DFT results

CoCu [R-3m] | DFT (PBEsol) | D(E) averaged from about 0.2 eV below to about 0.2 eV above E_F: 0.993 states/eV per atom | mean magnitude of the group velocity on the Fermi surface: 3.383 10⁵ m/s | electron spin polarization in an energy window around E_F: -65.66 % | highest spin magnetic moment among all atomic sites: 1.567 μ_B | energy per atom referenced to the P-6m2 structure: -11.38 meV per atom